Calculated properties

1. Co1 Ge2 Hf2 Ni1 Si2 (Pm, No. 6), ordered, space group Pm, 50% unlike pairs: hybrid DFT (HSE06) density of states within about 0.4 eV of the Fermi level 0.280 states/eV per atom